rhombohedral Pd1 Ru6 (No. 166); PET-OMAD-S (machine-learned potential); minimum optical phonon frequency ω_min at the Γ point (imaginary modes negative) 64.65 cm⁻¹
orthorhombic O4 Sc1 Ta1 (No. 65); rSCAN; minimum optical phonon frequency ω_min at the Γ point (imaginary modes negative) 35.90 cm⁻¹
rhombohedral C1 S14 (No. 166), pressure: 1 GPa; r2SCAN+D3(BJ); minimum optical phonon frequency ω_min at the Γ point (imaginary modes negative) 35.76 cm⁻¹
monoclinic Ba2 O6 Pb1 W1 (No. 12); PET-OMAD-S+D3(BJ) (machine-learned potential); minimum optical phonon frequency ω_min at the Γ point (imaginary modes negative) 75.98 cm⁻¹
rhombohedral C3 Hf2 Mo2 (No. 160); MACE-MPA-0 (machine-learned potential); minimum optical phonon frequency ω_min at the Γ point (imaginary modes negative) 80.76 cm⁻¹
Cs2UO2Cl4 (C2/m), +4.5% biaxial strain in the (010) plane, other dimensions held; r2SCAN; minimum optical phonon frequency ω_min at the Γ point (imaginary modes negative) 24.59 cm⁻¹; orientationally averaged electronic relative permittivity εr,∞ 2.590; isotropically averaged refractive index n(λ → ∞) 1.609; vs experimental value: unstrained Cs2UO2Cl4 (C2/m): refractive index 1.614 (at 589 nm, least principal value)
monoclinic C5H8F4N2O (No. 15), pressure: 1.5 GPa; PET-OMat-S+D3(BJ) (machine-learned potential); minimum optical phonon frequency ω_min at the Γ point (imaginary modes negative) 50.48 cm⁻¹
orthorhombic Co1 Ta6 W5 (No. 71); MACE-MPA-0 (machine-learned potential); minimum optical phonon frequency ω_min at the Γ point (imaginary modes negative) 103.4 cm⁻¹